We ran r2SCAN on V$_{5}$S$_{8}$ (vanadium sulfide) [P$\bar{1}$] and found that its J$_{s}$ is 0.090 T and its spin polarization P at the Fermi energy is 42 %.